DFT results

Task: estimate the optB88-vdW on rev-vdW-DF2 geometries result for an ordered monolayer of the carboxylic acid C3H6O2 (R-COOH → RCOO* + ½ H2, R = ethyl) on pristine Mo(110) (4.09 molecules per nm², 2 per cell) (remark: not checked against measurements; a carboxylate has bent over, and binds through its carbon too).
Answer: grafting energy per molecule from the vapour onto the ungrafted surface (favourable when negative) -2.47 eV

Q: What does RPBE + a Boltzmann size-effect model give for 4H-Ag [P6_3/mmc] (averaged over orientations, single crystal with fully diffuse surfaces)?
A: The film resistivity ρ at t = 5 nm, T = 295 K is 9.66 μΩ cm, the film resistivity ρ at t = 10 nm, T = 295 K is 6.34 μΩ cm, the film resistivity ρ at t = 20 nm, T = 295 K is 4.45 μΩ cm and the film resistivity ρ at t = 50 nm, T = 295 K is 3.18 μΩ cm.

Q: What does r2SCAN on HSE06 geometries give for a substitutional platinum impurity at the silicon site in beta-N4Si3 (charge -1, spin 1/2, about C1 symmetry, nucleus: N with 2 Si at 1.71 to 1.72 Å and 1 Pt at 2.04 Å, 2.04 Å from the atom with the most spin)?
A: The CQ(¹⁴N) is -3.65 MHz and the atomic spin population (Voronoi partitioning) is 0.032 electrons.

Task: estimate the ωB97M-V//ωB97X-D3(BJ) result for the electron-induced heterolytic cleavage TaClBr → TaCl⁺ + Br⁻ in the gas phase (remark: not checked against measurements; a ground state's spin is unsure).
Answer: minimum energy thermochemically required for the reaction at 0 K 8.54 eV

Task: estimate the DFT-r2SCAN result for As on Si's site next to Ge on Si's site in α-quartz SiO2 [P3221] (charge +1).
Answer: Bader charge of one O atom 2.9 Å from the defect center (higher value of the 2 types at that distance) -1.33 e, Si Bader charge (mean of 2 atoms, 3.5 Å from defect centre) 3.26 e, Q_Si (Bader, single atom at r = 3.8 Å from the defect centre) 3.25 e, Q_Si (Bader, single atom at r = 3.9 Å from the defect centre) 3.25 e, Q_Si (Bader, single atom at r = 4.2 Å from the defect centre) 3.25 e and Q_Si (Bader, single atom at r = 4.4 Å from the defect centre) 3.25 e

Q: What does LAK + Landauer transport give for the interstitially F-doped Σ5 (210)[001] STGB in Al3Sc (AuCu3 type) (0.89 solute atoms per nm²) (remark: the same calculation in r2SCAN missed its lab check on pure metals' clean boundaries)?
A: The RA_doped − RA_clean is 0.27 fΩ m², the areal resistance is 1.84 fΩ m², the electron reflection coefficient R (mean) is 51.4 % and the area-normalised Landauer conductance, G/A is 0.2792 ×10¹⁵ S/m².

Q: What does LAK + Boltzmann transport give for Pmmn Cu3Al(100) under a thin melt-quenched TiN layer (layer of 43 atoms per nm², mean of 2 samples, 92 Å² surface cell, with the a axis shorter than b) (remark: the same calculation in r2SCAN missed its lab check on pure metals; a learned potential made the layer; so thin a layer can crystallize, which makes the result depend on the cell)?
A: The diffuse scattering fraction 1 - p (0 for specular scattering) is 0.924, the (ρ_film − ρ0)·t/2 for a thick film with two identical surfaces, averaged over current directions is 16.33 μΩ cm nm, the resistivity increase due to surface scattering times film thickness, per surface, for thick films carrying current along [001] is 14.98 μΩ cm nm and the resistivity increase due to surface scattering times film thickness, per surface, for thick films carrying current along [010] is 17.68 μΩ cm nm.

Task: estimate the transition-state theory with Eckart tunneling on CCSD(T)//ωB97X-D3(BJ) result for the gas-phase reaction H2O + Si(CH3)(OSiH3)3 → CH4 + Si(OH)(OSiH3)3 (second reactant: a molecular model of a methyl; surface modeled: a low-k organosilicate) (remark: not checked against measurements).
Answer: common logarithm of the high-pressure limiting rate coefficient in cm³ molecule⁻¹ s⁻¹ at 100 °C -40.1, common logarithm of the high-pressure limiting rate coefficient in cm³ molecule⁻¹ s⁻¹ at 200 °C -34.7, common logarithm of the high-pressure limiting rate coefficient in cm³ molecule⁻¹ s⁻¹ at 300 °C -31.1 and common logarithm of the high-pressure limiting rate coefficient in cm³ molecule⁻¹ s⁻¹ at 400 °C -28.5

Task: estimate the scalar-relativistic Hartree-Fock result for a two-atom system of uncharged Zr and Os in free space (lowest electronic state found, relative to the separate atoms) (remark: not checked against measurements).
Answer: pair potential V(r) at r = 0.8 Å 631.7 eV, pair potential V(r) at r = 0.9 Å 377.7 eV and pair potential V(r) at r = 1 Å 227.2 eV

Q: What does LC-ωPBE-D3(BJ)/SMD//B3LYP-D4 give for the aqueous cleavage of the Si-N bond of SiCl(OH)2-NHSiH3 (a cluster model of nitride with leftover Cl) by acid hydrolysis with H3O⁺ (3 further explicit waters, etchant at 1 mol/L, associative path) (remark: this method missed its lab check; the change with temperature is unreliable; ωB97M-V's Si-N barriers are far below those from measured etch rates)?
A: The log10(k_Eyring/s⁻¹) per bond at 80 °C with 1 mol/L etchant is 2.8 and the log10(k_Eyring/s⁻¹) per bond at 160 °C with 1 mol/L etchant is 2.8.

Task: estimate the DD-RSH-CAM result for interstitial As in diamond cubic Si [Fd-3m] (remark: a lower state may be missing; this method missed its lab check on levels).
Answer: emission FWHM at 300 K for electron capture in charge state +1 0.23 eV

Q: What does PBEsol on HSE06 geometries give for a Si dangling bond (backed by three Si) with added Cl (charge 0; 0.3 Å into the amorphous HfO2 from the interface; nearest its centre are Cl at 1.0 Å, Si at 1.0 Å and Si at 2.6 Å) in a stack of HfO2/Si(001) interface (remark: atoms' shifts narrowly missed their lab check; one small model of the interface)?
A: The defect-induced initial-state ΔEB(O 1s) for one atom at a distance of 4.1 Å from the defect center is -0.02 eV, the defect-induced initial-state ΔEB(Hf 4f) for one atom at a distance of 4.2 Å from the defect center is 0.02 eV, the defect-induced Si 2p BE shift without final-state effects (one atom 4.2 Å from the defect center, lower signed value of the 2 site types there) is -0.06 eV, the initial-state Si 2p core-electron binding energy shift (ΔCEBE) induced by the defect on one atom lying 4.2 Å from its centre, the higher in value of 2 classes at that radius is 0.06 eV, the defect-induced initial-state ΔEB(Hf 4f) for one atom at a distance of 4.3 Å from the defect center is 0.02 eV and the defect-induced initial-state ΔEB(Hf 4f) for one atom at a distance of 4.6 Å from the defect center is -0.01 eV.

Task: estimate the DFT-r2SCAN result for the (401) twinning boundary in the β polymorph of Ga2O3.
Answer: r_void,max (void center to nearest nucleus) 2.29 Å

Task: estimate the LAK ΔSCF on r2SCAN geometries result for a Zn atom (neighbours O at 1.93, 1.99 and 2.09 Å; H at 1.68 Å; nearest metal Ga at 3.09 Å; 1.68 Å from the defect) at interstitial H (charge -1; as H on metal; nearest metals Zn at 1.7 Å, Ga at 1.7 Å, Zn at 2.7 Å, Ga at 3.2 Å and Ga at 3.2 Å) in a-InGaZnO4 (remark: not checked against measurements; a learned potential made the glass; usually not the lowest form at this charge; without the cell's charged background, about 0.2 eV higher per unit of positive charge).
Answer: Zn 2p core-level binding energy shift relative to the Zn average in the defect-free film -0.05 eV

Task: estimate the r2SCAN with HSE06 band edges result for a substitutional calcium impurity at the gallium site in zinc-blende AsGa (with the pure elements as reservoirs) (remark: a lower state may be missing; not checked against measurements).
Answer: defect formation energy at mid-gap 0.38 eV and energetically most favorable charge state, Fermi level halfway between VBM and CBM -1 e

Q: What does scalar-relativistic CCSD(T) give for a two-atom system of uncharged Fe and Hf in free space (lowest electronic state found, head-on collision, by centre-of-mass energy) (remark: not checked against measurements; lacks spin-orbit coupling, which matters here)?
A: The r_min(E = 10 eV) is 1.400 Å.

Q: What does r2SCAN+rVV10//rev-vdW-DF2 give for the reaction Me-amd* → CH3CNCH3* + CH3N* on Ru/Si-terminated CsCl-type RuSi(110) (Me-amd: N,N'-dimethylacetamidinate) (remark: not checked against measurements)?
A: The energy of reaction with all species adsorbed separately is 0.03 eV.

Task: estimate the r2SCAN+rVV10 result for MoCl5 adsorbed on a full inhibitor layer of aniline (bound by aniline → C6H6N* + ½ H2; 4.5 per nm²), less one molecule per cell, on bare (100) face of TiN (1.78 nm² cell) (remark: the adsorbed precursor is ionized, so this holds only at about one per cell).
Answer: closest approach of the molecule's Cl to any inhibitor H atom 2.71 Å, z(Mo, precursor) − z(top heavy atom, undisturbed layer) 1.1 Å and q_Bader of the adsorbed molecule -0.81 e

Task: estimate the r2SCAN on HSE06 geometries result for a fluorine interstitial in zinc-blende Si0.5Ge0.5 (an ordered alloy, charge 0, spin 1/2, about Cs symmetry, nucleus: Ge with 4 Si at 2.38 to 2.41 Å, 3.27 Å from the atom with the most spin, mean of 2 alike) (remark: this charge is never the stable one).
Answer: atomic spin population (Voronoi partitioning) 0.013 electrons

Q: What does HSE06 (partly with r2SCAN force constants) + T-matrix and Boltzmann transport give for a substitutional magnesium impurity at the gallium site in cubic GaSb (charge -1, no free-carrier scattering, 1e20 defects/cm³, 300 K, relaxation-time approximation) (remark: the same calculation in r2SCAN missed its lab check on dopants that give free carriers; the defect's scattering is probably a little low)?
A: The phonon frequency at 50% cumulative lattice thermal conductivity is 1.1 THz and the phonon mean-free-path threshold below which 50% of heat conduction occurs is 460 nm.

Task: estimate the DFT-HSE06 result for a substitutional zirconium impurity at the yttrium site in Al5O12Y3 garnet (remark: this method missed its lab check on levels).
Answer: zero-phonon energy for hole capture at a centre of charge 0 4.95 eV, relaxation energy for hole capture in charge state 0 0.99 eV, mean phonon energy ħω for hole capture at q = 0 74 meV, lower-bound Huang-Rhys factor for capture of a hole by the defect with charge 0 13.3, classical hole capture barrier (q = 0) 3.97 eV and emission peak energy for radiative hole capture in charge state 0 3.96 eV

Task: estimate the ωB97M-V//PBE0-D3(BJ) result for the gas-phase reaction As(OEt)3 → As(OH)(OEt)2 + C2H4 (remark: not checked against measurements).
Answer: one-step enthalpic barrier at 298 K 247.3 kJ mol⁻¹, one-step Gibbs energy of the transition state relative to the reactants at 298 K and 1 bar 249 kJ mol⁻¹, one-step Gibbs energy of the transition state relative to the reactants at 500 K and 1 bar 250 kJ mol⁻¹ and one-step Gibbs energy of the transition state relative to the reactants at 700 K and 1 bar 250 kJ mol⁻¹

Q: What does PBEsol on r2SCAN+rVV10 geometries give for a free-standing (101) film of 6 cation layers cut from tetragonal (P42/nmc) HfO2 (indexed on a 3.6 × 3.6 × 5.2 Å cell, bare, doped with 1 Y for Hf and 1 interstitial H per 45 Å² cell, dopants in the outermost cation layer) (remark: not checked against measurements; the doped film is only metastable)?
A: The solution energy (taking up bixbyite Y2O3 and H2O and giving off monoclinic HfO2) is -1.831 eV per Y and the change in vacuum-level discontinuity on dopant incorporation (surface near the dopants minus remote surface) is -1.42 eV.

Task: estimate the r2SCAN+rVV10 result for the band of the Si-Ge stretch of GeH3 bonded to Si (mixed with the motion of the slab's own bonds; one mode per cell) at the reacting site after the step GeH4(g) → GeH3* + H* (at the two atoms of one dimer (bare Si and bare Si)) on clean Si0.25Ge0.75(001)-2×1 (2.5 nm² cell) (remark: the product may have lower forms).
Answer: average bond length for the stretching mode 2.370 Å, bond-projected interatomic force constant in Cartesian coordinates 8.7 eV/Å² and assigned motion's contribution to the vibrational band 49 %